Q: What does r²SCAN give for an In atom (bonded to 6 O at 2.09 to 2.35 Å) in a-InGaZnO4 (cooling rate 270 K/ps) (no defects, quench #1) (remark: such values missed their lab check, which had only other elements; a learned potential made the glass)?
A: The quadrupole coupling C_Q of ¹¹⁵In is 125 MHz and the field-gradient asymmetry η is 0.67.